Cleavage through a sheet of O on N sites in the (100) plane of TiN (Fm-3m) (2.79 O per nm² or 1 per 4 primitive cells of the plane, neutral cell, cut between atomic planes 2.12 Å apart, with Ti and N outermost on both sides) was studied in r2SCAN+rVV10 on r2SCAN geometries (remark: not checked against measurements), where its change in relaxed work of separation per O atom (bulk-to-surface segregation energy, negative if embrittling) equals -0.33 eV, its change in relaxed work of separation ΔW_sep/W_sep,0 relative to the pure crystal equals -4.2 % and its relaxed work of separation W_sep (both surfaces combined) equals 3.43 J m⁻².